{"formula": "a-InGaZnO4 (cooling rate 3 K/ps)", "case": "Zn atom (neighbours O at 1.95, 1.98, 1.98 and 1.99 Å; H at 1.94 Å; nearest metal Ga at 2.95 Å; 1.94 Å from the defect) at interstitial H (charge 0; as H on metal; nearest metals Zn at 1.8 Å, Zn at 1.9 Å, Ga at 2.5 Å, Zn at 2.8 Å and Ga at 3.2 Å)", "xc": "HSE06 on r2SCAN geometries", "remark": "a learned potential made the glass; the structure isn't a minimum in HSE06; the isotropic part lacks core polarization; this form is never the stable one in HSE06", "A_iso(⁶⁷Zn) [MHz]": -27.1, "smallest-magnitude principal component of the zinc-67 hyperfine interaction [MHz]": -15.2, "intermediate-magnitude principal component of the zinc-67 hyperfine interaction [MHz]": -30.1, "⁶⁷Zn hyperfine principal value (largest in magnitude) [MHz]": -36.0}